ordered Ga₀.₅Al₀.₅Sb [No. 115], O replacing Sb (O_Sb), atomically ordered alloy | DD-RSH-CAM | shortest O–Al separation, defect charge +1: 1.73 Å | off-center displacement of O (charge state +1): 0.95 Å | shortest O–Al separation, defect charge -1: 1.72 Å | off-center displacement of O (charge state -1): 1.26 Å